First-principles data

Calculations on HfO2 with the monoclinic P21/c structure, La acceptors on 18.8% of the cation sublattice, O-site vacancies (4.69%) providing charge compensation (zero external stress, random alloy modelled by one Hf26La6O61 SQS) with HSE06 hybrid DFT yield a tr(ε^S)/3 (static, relative) of 18.6, a lowest principal static dielectric constant at constant strain of 16.6, an intermediate principal clamped static permittivity ε^S of 18.7 and a highest principal static k value at fixed strain of 20.5.
Calculations on m-phase Hf0.5Zr0.5O2 with P21/c symmetry (Hf16Zr16O64 SQS supercell, one configuration, matched to the polar phase's (111) plane at 0% biaxial strain, own lowest-energy orientation) with r2SCAN meta-GGA (remark: not checked against measurements; the monoclinic phase is strongly distorted) yield a tr(ε^S)/3 (static, relative) of 26.0, a static permittivity normal to the film at fixed strain, with its long axis at about 55° to the film's normal, its twofold axis at about 55° to the film's normal and the normal within its acute angle of 22.0, an average high-frequency dielectric constant ε∞ of 4.69, a lowest principal static dielectric constant at constant strain of 16.3, an intermediate principal clamped static permittivity ε^S of 24.3 and a highest principal static k value at fixed strain of 37.5.
Calculations on t-phase HfO2 (space group P42/nmc) with 6.25 cation% Te (zero external stress, random alloy modelled by one Hf30Te2O64 SQS) with r2SCAN meta-GGA (remark: the same calculation in r2SCAN+rVV10 missed its lab check; the tetragonal cell is distorted, and is tetragonal only on average) yield a tr(ε^S)/3 (static, relative) of 36.8, a lowest principal static dielectric constant at constant strain of 21.9, an intermediate principal clamped static permittivity ε^S of 38.8 and a highest principal static k value at fixed strain of 49.9.
With DFT-LDA, we obtain for (Y,Ce):ZrO2, tetragonal P42/nmc, 12.5% Y plus 6.25% Ce cation-site substitution with compensating vacancies on 3.12% of O sites (zero external stress, random alloy modelled by one Zr26Y4Ce2O62 SQS) (remark: the same calculation in r2SCAN+rVV10 missed its lab check) a tr(ε^S)/3 (static, relative) of 31.9, a lowest principal static dielectric constant at constant strain of 27.2, an intermediate principal clamped static permittivity ε^S of 32.5 and a highest principal static k value at fixed strain of 35.9.
Calculations on Hf0.5Zr0.5O2 with the monoclinic P21/c structure, Mg acceptors on 6.25% of the cation sublattice, O-site vacancies (3.12%) providing charge compensation (Hf15Zr15Mg2O62 SQS supercell, one configuration, matched to the polar phase's (111) plane at +2% biaxial strain, own lowest-energy orientation) with r2SCAN+rVV10 (remark: not checked against measurements) yield a tr(ε^S)/3 (static, relative) of 19.5, a clamped out-of-plane static dielectric constant, long axis tilted ~55° and 2-fold axis ~55° from the film normal, the normal lying within the obtuse angle of 19.1, an average high-frequency dielectric constant ε∞ of 4.72, a lowest principal static dielectric constant at constant strain of 17.0, an intermediate principal clamped static permittivity ε^S of 19.7 and a highest principal static k value at fixed strain of 21.8.
Calculations on Si-doped m-ZrO2 (P21/c), 6.25 cat% Si (Zr30Si2O64 SQS supercell, one configuration, matched to the polar phase's (111) plane at +2% biaxial strain, own lowest-energy orientation) with DFT-LDA (remark: not checked against measurements) yield a tr(ε^S)/3 (static, relative) of 20.3, a clamped out-of-plane static dielectric constant, long axis tilted ~55° and 2-fold axis ~55° from the film normal, the normal lying within the obtuse angle of 20.8, an average high-frequency dielectric constant ε∞ of 5.35, a lowest principal static dielectric constant at constant strain of 17.1, an intermediate principal clamped static permittivity ε^S of 21.5 and a highest principal static k value at fixed strain of 22.4.
With r2SCAN+rVV10, we obtain for yttrium and cerium co-doped monoclinic Hf0.5Zr0.5O2 (P21/c) on 6.25% and 3.12% of cation sites respectively, with 1.56% of O sites vacant for charge compensation (zero external stress, random alloy modelled by one Zr15Hf14Y2CeO63 SQS) a tr(ε^S)/3 (static, relative) of 18.6, a lowest principal static dielectric constant at constant strain of 15.9, an intermediate principal clamped static permittivity ε^S of 19.2 and a highest principal static k value at fixed strain of 20.9.
With GGA-PBEsol, we obtain for HfO2 with the monoclinic P21/c structure, Ba acceptors on 3.12% of the cation sublattice, O-site vacancies (1.56%) providing charge compensation (Hf31BaO63 SQS supercell, one configuration, matched to the polar phase's (111) plane at -2% biaxial strain, own lowest-energy orientation) (remark: not checked against measurements; the monoclinic phase is strongly distorted) a tr(ε^S)/3 (static, relative) of 25.6, a static permittivity normal to the film at fixed strain, with its long axis at about 55° to the film's normal, its twofold axis at about 55° to the film's normal and the normal within its acute angle of 30.9, an average high-frequency dielectric constant ε∞ of 4.93, a lowest principal static dielectric constant at constant strain of 20.1, an intermediate principal clamped static permittivity ε^S of 23.3 and a highest principal static k value at fixed strain of 33.3.